{"compound": "V₅C₆", "space_group": "Cmmm, no. 65", "method": "r2SCAN", "formation energy per atom [eV/atom]": 0.15}